Compound	System	Theory	Remark	Result
amorphous SiO2 with 1.4 free OH per nm²	one impact of a neutral 50 eV Ar atom, incident at 30° from the normal, on a line that passes 1.65 Å from O 0.6 Å below the top and 1.90 Å from Si 1.2 Å below the top, slab at 0 K	r2SCAN molecular dynamics	one trajectory, not a mean; a learned potential made the glass	kinetic energy of all atoms neither sputtered nor reflected at the end of the run (416 fs) 9.32 eV; rise in the system's potential energy when the run ends at 416 fs 14.09 eV; energy dissipated by the damping representing the surrounding solid by the end of the 416 fs run 25.79 eV
free monolayer of h-BN	one impact of a neutral 5 eV F atom, incident along the normal, aimed at a point 0.1 Å from the highest B atom, on a line that passes 0.10 Å from B at the top and 1.38 Å from N at the top, slab at 0 K	r2SCAN molecular dynamics	an atom too slow to escape was removed all the same; one trajectory, not a mean	kinetic energy of all atoms neither sputtered nor reflected at the end of the run (148 fs) 2.42 eV; rise in the system's potential energy when the run ends at 148 fs 2.17 eV; energy dissipated by the damping representing the surrounding solid by the end of the 148 fs run 0.21 eV
monoclinic HfO2(-111) after chlorination, with terminal and bridging Cl densities of 2.3 and 6.9 per nm²	one impact of a neutral 15 eV Ar atom, incident along the normal, aimed at a point 0.1 Å from the highest atom, which is Cl, on a line that passes 0.07 Å from Cl 2.1 Å above the top and 0.70 Å from Hf 0.2 Å below the top, slab at 0 K	r2SCAN molecular dynamics	the total energy wasn't well conserved; one trajectory, not a mean	kinetic energy of all atoms neither sputtered nor reflected at the end of the run (296 fs) 5.49 eV; rise in the system's potential energy when the run ends at 296 fs 6.41 eV; energy dissipated by the damping representing the surrounding solid by the end of the 296 fs run 2.70 eV
Si(111) bearing one H on each top Si atom, 7.8 per nm² of these then exchanged for Cl	one impact of a neutral 25 eV Ar atom, incident along the normal, on a line that passes 1.72 Å from Cl 2.1 Å above the top and 1.72 Å from Si at the top, slab at 0 K	r2SCAN molecular dynamics	one trajectory, not a mean	kinetic energy of all atoms neither sputtered nor reflected at the end of the run (535 fs) 4.60 eV; rise in the system's potential energy when the run ends at 535 fs 11.26 eV; energy dissipated by the damping representing the surrounding solid by the end of the 535 fs run 8.99 eV
adsorbate-free Cu(111)	one impact of a neutral 35 eV Ar atom, incident along the normal, aimed at a point 0.1 Å from the middle of the widest gap between the top atoms, on a line that passes 1.36 Å from Cu at the top and 1.47 Å from Cu at the top, slab at 0 K	r2SCAN molecular dynamics	one trajectory, not a mean	kinetic energy of all atoms neither sputtered nor reflected at the end of the run (537 fs) 5.16 eV; rise in the system's potential energy when the run ends at 537 fs 7.84 eV; energy dissipated by the damping representing the surrounding solid by the end of the 537 fs run 19.70 eV
adsorbate-free Ru(0001)	one impact of a neutral 75 eV Ar atom, incident along the normal, aimed at a point 0.1 Å from the highest Ru atom, on a line that passes 0.10 Å from Ru at the top and 1.48 Å from Ru 2.0 Å below the top, slab at 0 K	r2SCAN molecular dynamics	one trajectory, not a mean	kinetic energy of all atoms neither sputtered nor reflected at the end of the run (564 fs) 7.52 eV; rise in the system's potential energy when the run ends at 564 fs 17.10 eV; energy dissipated by the damping representing the surrounding solid by the end of the 564 fs run 32.47 eV
WS2 monolayer	one impact of a neutral 15 eV Ar atom, incident along the normal, aimed at a point 0.1 Å from the highest W atom, on a line that passes 1.77 Å from S at the top and 1.80 Å from S at the top, slab at 0 K	r2SCAN molecular dynamics	one trajectory, not a mean	kinetic energy of all atoms neither sputtered nor reflected at the end of the run (525 fs) 6.32 eV; rise in the system's potential energy when the run ends at 525 fs 2.14 eV; energy dissipated by the damping representing the surrounding solid by the end of the 525 fs run 1.26 eV
bare MgO(100) surface	one impact of a neutral 50 eV Ar atom, incident along the normal, on a line that passes 1.09 Å from O at the top and 1.11 Å from Mg at the top, slab at 0 K	r2SCAN molecular dynamics	the total energy wasn't well conserved; one trajectory, not a mean	kinetic energy of all atoms neither sputtered nor reflected at the end of the run (385 fs) 12.62 eV; rise in the system's potential energy when the run ends at 385 fs 11.85 eV; energy dissipated by the damping representing the surrounding solid by the end of the 385 fs run 18.93 eV